DFT results

[HSE06] wurtzite AlN in P63mc, Ir on Al's site, charge 0, spin 1, about C3v symmetry, nucleus: Al with 4 N at 1.89 to 1.90 Å, 5.4 Å from the atom with the most spin, mean of 3 alike (remark: the isotropic part lacks core polarization): principal ²⁷Al hyperfine coupling of smallest magnitude = 0.24 MHz, principal ²⁷Al hyperfine coupling of second-largest magnitude = 0.27 MHz, ²⁷Al principal hyperfine constant Aii (largest in magnitude) = 0.64 MHz